Computed values

Task: estimate the r2SCAN+rVV10 result for CaMg<sub>4</sub>Se<sub>5</sub> (I4/m, No. 87).
Answer: atomic volume 21 Å³ per atom

Task: estimate the r2SCANh result for Nb<sub>7</sub>ReB<sub>8</sub>O<sub>32</sub> (I-42m, No. 121).
Answer: atomic volume 9 Å³ per atom

Task: estimate the r²SCAN result for NaAg<sub>3</sub>HfTe<sub>4</sub> (P-43m, No. 215).
Answer: atomic volume 33 Å³ per atom

Q: What does r²SCAN give for CaGd<sub>3</sub>Tb<sub>4</sub>N<sub>8</sub> (R-3m, No. 166)?
A: The atomic volume is 15 Å³ per atom.

Task: estimate the r²SCAN result for SnAs<sub>2</sub> (Pnnm, No. 58).
Answer: atomic volume 25 Å³ per atom

Q: What does r2SCAN+rVV10 give for Se<sub>8</sub>S (C2, No. 5)?
A: The atomic volume is 27 Å³ per atom.

Task: estimate the PBE0 result for ordered Ba<sub>0.5</sub>Ca<sub>0.5</sub>O<sub>2</sub> (P-1, No. 2) (NM calculation).
Answer: atomic volume 15 Å³ per atom

Task: estimate the r²SCAN result for CsPt<sub>2</sub>Sn (P6<sub>3</sub>/mmc, No. 194).
Answer: atomic volume 30 Å³ per atom